DFT results

| formula | system | theory | net spin on the atom (in its Voronoi cell) [electrons] |
|---|---|---|---|
| monoclinic HfO2 | Ta-Zr pair (Ta_Hf–Zr_Hf), charge -1, spin 1, about C1 symmetry, nucleus: Hf with 7 O at 2.06 to 2.24 Å, 4.04 Å from the atom with the most spin | PBEsol on HSE06 geometries | 0.015 |